First-principles data

r²SCAN predicts that an O atom (bonded to 1 In, 1 Ga and 1 Zn; to 1 In, 2 Ga and 1 Zn without the defect; 3.73 Å from the defect) at an O vacancy holding two H (charge 0; as two H on metals; the missing O was bonded to 2 Ga and 1 Zn; nearest metals Ga at 1.8 Å, Ga at 2.4 Å, Zn at 2.6 Å, Ga at 3.0 Å and Ga at 3.6 Å) in amorphous indium gallium zinc oxide with an atomic ratio of In:Ga:Zn = 1:4:1 (remark: not checked against measurements; a learned potential made the glass; includes a lasting rearrangement of the glass; with the core hole its sign may differ) has an initial-state O 1s core-level shift (CLS) from the mean O binding energy in the defect-free film of 0.15 eV and an initial-state chemical shift of the O 1s XPS binding energy from the same atom's defect-free value of 0.23 eV.
r²SCAN predicts that an O atom (bonded to 3 In; 3.04 Å from the defect) at an O vacancy (charge 0; the missing O was bonded to 3 In; nearest metals In at 1.6 Å, In at 2.2 Å, In at 2.6 Å, In at 2.8 Å and Ga at 3.0 Å) in amorphous indium-gallium oxide (3:1 In:Ga) (remark: not checked against measurements; a learned potential made the glass; with the core hole its sign may differ) has an initial-state O 1s core-level shift (CLS) from the mean O binding energy in the defect-free film of 0.16 eV and an initial-state chemical shift of the O 1s XPS binding energy from the same atom's defect-free value of 0.04 eV.
r²SCAN gives an O atom (bonded to 3 In and 1 Ga; 3.21 Å from the defect) at an O vacancy holding one H (charge +1; as H on metal; the missing O was bonded to 2 In and 2 Ga; nearest metals Ga at 1.6 Å, In at 2.2 Å, In at 2.3 Å, Ga at 2.6 Å and Ga at 3.6 Å) in amorphous indium-gallium oxide (1:1 In:Ga) (remark: not checked against measurements; a learned potential made the glass; without the cell's charged background, about 0.2 eV higher per unit of positive charge; with the core hole its sign may differ) an initial-state O 1s core-level shift (CLS) from the mean O binding energy in the defect-free film of 0.36 eV and an initial-state chemical shift of the O 1s XPS binding energy from the same atom's defect-free value of 0.04 eV.
r²SCAN gives an O atom (bonded to 3 In and 1 Zn; 2.54 Å from the defect) at interstitial H (charge -1; as H on metal; nearest metals Zn at 2.0 Å, In at 2.0 Å, Zn at 2.0 Å, Zn at 2.3 Å and Zn at 3.1 Å) in amorphous indium-zinc oxide (2:1 In:Zn) (remark: not checked against measurements; a learned potential made the glass; it may ionize in a larger cell; usually not the lowest form at this charge; without the cell's charged background, about 0.2 eV higher per unit of positive charge; with the core hole its sign may differ) an initial-state O 1s core-level shift (CLS) from the mean O binding energy in the defect-free film of 0.00 eV and an initial-state chemical shift of the O 1s XPS binding energy from the same atom's defect-free value of -0.21 eV.